{"formula": "monoclinic Rb2MgBe2Se4", "sg": "C2/m, monoclinic", "xc": "DFT-r2SCAN", "Vzz(Rb) [×10²¹ V/m²]": -4.32, "Rb quadrupolar asymmetry parameter ηQ": 0.28, "Rb quadrupolar coupling magnitude [MHz]": 13.9, "frequency of the uppermost Rb NQR line [MHz]": 7.05, "Vzz(Mg) [×10²¹ V/m²]": 2.36, "Mg quadrupolar asymmetry parameter ηQ": 0.00}
{"formula": "monoclinic LaRhSn3", "sg": "P2/m, monoclinic", "xc": "DFT-r2SCAN", "ρλ product along the least favorable axis [×10⁻¹⁶ Ω m²]": 34.6}
{"formula": "orthorhombic calcium pyrotantalate", "sg": "Cmc21, orthorhombic", "xc": "r2SCAN shifted to the HSE06 gap", "direct absorption onset at α = 1 μm⁻¹ [eV]": 5.20, "calculated E_onset − Eg [eV]": 0.61, "direct absorption onset at α = 10 μm⁻¹ [eV]": 5.64, "α_direct at λ = 589 nm [per μm]": 0.00, "ideal solar cell efficiency η (thickness L = 0.5 μm, direct absorption) [%]": 0.0}
{"formula": "rhombohedral C12H36Cl3CrO6S6", "sg": "R-3, rhombohedral", "xc": "r2SCAN+rVV10", "Cr 3d PDOS per atom integrated over occupied states": 4.1, "normalized first moment of the occupied Cr 3d projected density of states about the VBM [eV]": -1.91, "H 1s PDOS per atom integrated over occupied states": 0.6, "normalized first moment of the occupied H 1s projected density of states about the VBM [eV]": -5.43, "C 2p PDOS per atom integrated over occupied states": 3.4, "normalized first moment of the occupied C 2p projected density of states about the VBM [eV]": -5.32}
{"formula": "monoclinic Sr2RuGa2", "sg": "C2/m, monoclinic", "xc": "DFT-r2SCAN", "volume [Å^3/atom]": 26}
{"formula": "Ba3Rh4Ga4", "sg": "I-43m", "xc": "DFT-r2SCAN", "optical absorption per unit volume of a small spherical particle in water between 400 and 700 nm [μm²/μm³]": 19, "optical absorption per unit volume of a small spherical particle in water between 700 and 1350 nm [μm²/μm³]": 6.8}
{"formula": "BiCrF6", "sg": "R-3", "xc": "r2SCAN+U", "stiffness matrix element C15 [GPa]": -12.1}
{"formula": "orthorhombic bismuth chloride", "sg": "Pnma, orthorhombic", "xc": "r2SCAN+rVV10 shifted to the HSE06 gap", "refractive index at 589 nm for light polarized along a": 2.29, "RI at 589 nm (along b)": 2.32, "nc(589 nm)": 2.24}
{"formula": "hexagonal BaIn2Sn3", "sg": "P6/mmm, hexagonal", "xc": "DFT-r2SCAN", "average volume of barium atoms by Bader partitioning [Å3]": 31.8, "average volume of indium atoms by Bader partitioning [Å3]": 28.5, "average volume of tin atoms by Bader partitioning [Å3]": 33.3}
{"formula": "ZrSiS", "sg": "P4/nmm", "xc": "DFT-r2SCAN", "stiffness matrix element C11 [GPa]": 273, "stiffness matrix element C12 [GPa]": 71.7, "stiffness matrix element C13 [GPa]": 80.5, "stiffness matrix element C33 [GPa]": 195, "stiffness matrix element C44 [GPa]": 91.0, "stiffness matrix element C66 [GPa]": 129}
{"formula": "triclinic Sb2Se", "sg": "P1, triclinic", "xc": "r2SCAN + SOC", "valence-band spin splitting [meV]": 140, "conduction band spin-splitting energy [meV]": 25, "conduction-band spin-splitting constant α [eV Å]": 0.58}
{"formula": "tetragonal Rb2InBr5", "sg": "I4mm, tetragonal", "xc": "r2SCAN+rVV10", "effective hole mass parallel to the ab plane [m₀]": 1.8, "effective hole mass along the crystallographic c axis [m₀]": 3.9}
{"formula": "MgHfRuIr", "sg": "F-43m", "xc": "DFT-r2SCAN", "enthalpy of formation [eV/atom]": -0.7}
{"formula": "trigonal LiCaPuCl6", "sg": "P-31c, trigonal", "xc": "r2SCAN+rVV10", "local magnetic moment on Pu [Bohr magnetons]": 4.71}
{"formula": "triclinic Mn2O(PO4)", "sg": "P-1, triclinic", "xc": "r2SCAN+U", "energy offset ΔE to the next same-spin valence band [eV]": 0.17}
{"formula": "monoclinic La2NIBr2", "sg": "C2/m, monoclinic", "xc": "r2SCAN + SOC", "valence-band spin splitting [meV]": 0.00, "linear spin-splitting coefficient for holes [eV Å]": 0.00, "conduction band spin-splitting energy [meV]": 0.00, "conduction-band spin-splitting constant α [eV Å]": 0.00}
{"formula": "monoclinic ordered TlIn0.5Al0.5Te2", "sg": "C2, monoclinic", "xc": "r2SCAN+rVV10", "Vzz(In) [×10²¹ V/m²]": 5.57, "In quadrupolar asymmetry parameter ηQ": 0.67, "In quadrupolar coupling magnitude [MHz]": 104, "frequency of the uppermost In NQR line [MHz]": 16.7, "Vzz(Al) [×10²¹ V/m²]": 1.32, "Al quadrupolar asymmetry parameter ηQ": 0.48}
{"formula": "Sr2AgAu3", "sg": "Cm", "xc": "DFT-r2SCAN", "calculated band gap in the presence of spin-orbit coupling [eV]": 0.00}
{"formula": "orthorhombic NbNiGe", "sg": "Pnma, orthorhombic", "xc": "DFT-r2SCAN", "G [GPa]": 78.3, "elastic modulus [GPa]": 208, "Poisson coefficient": 0.33, "crystal density [g/cc]": 8.78, "modulus of hydrostatic compression [GPa]": 204, "AU": 0.52}
{"formula": "Fe2P-type palladium silicide", "xc": "DFT-r2SCAN", "density of electronic states at εF [per eV per atom]": 0.19}
{"formula": "Ti2CuGa", "sg": "P4/mmm", "xc": "DFT-r2SCAN", "average volume of titanium atoms by Bader partitioning [Å3]": 11.6, "average volume of copper atoms by Bader partitioning [Å3]": 17.4, "average volume of gallium atoms by Bader partitioning [Å3]": 19.2}
{"formula": "tetragonal Nb8PdSi2Sb4", "sg": "I-42m, tetragonal", "xc": "DFT-r2SCAN", "N_4d(EF) of Nb in states/(eV·Nb atom)": 0.77, "N_4d(EF) of Pd in states/(eV·Pd atom)": 0.20, "N_3p(EF) of Si in states/(eV·Si atom)": 0.12, "N_5s(EF) of Sb in states/(eV·Sb atom)": 0.016, "N_5p(EF) of Sb in states/(eV·Sb atom)": 0.13}
{"formula": "hexagonal platinum disulfide", "sg": "P63mc, hexagonal", "xc": "r2SCAN+rVV10", "average Bader charge of Pt [e]": 0.53, "average Bader charge of S [e]": -0.27}
{"formula": "tetragonal Y2ScMgO", "sg": "P4/mmm, tetragonal", "xc": "DFT-r2SCAN", "ε2^inter(3 eV)": 8.9, "ε2^inter(5 eV)": 5.5}